Sc3Ir2Pt [P4/mmm] was studied in r2SCAN meta-GGA, where its V_zz(Ir) equals 9.09 ×10²¹ V/m², its electric field gradient asymmetry η at the iridium nucleus equals 0.00, its unsigned quadrupole coupling constant (QCC) of Ir equals 179 MHz and its highest Ir NQR frequency equals 89.7 MHz. Within r2SCAN meta-GGA, HgSc(CO₃)₂ [P1̄, no. 2] is found to have a V_zz(Hg) of -35.9 ×10²¹ V/m², an electric field gradient asymmetry η at the mercury nucleus of 0.36, an unsigned quadrupole coupling constant (QCC) of Hg of 336 MHz and a highest Hg NQR frequency of 172 MHz. Within r2SCAN+SOC, Cs₂NaMoBr₆ [Fm3̄m, no. 225] is found to have a local orbital moment on Mo for spin quantisation along the c axis of -0.019 μB and a μ_orb of Mo (spins ∥ a) of -0.019 μB. Within r2SCAN+rVV10 shifted to the HSE06 gap, C₁₄H₂₀N₆O₈S₂Zn [P1̄, no. 2] is found to have an Abbe number of 6.3.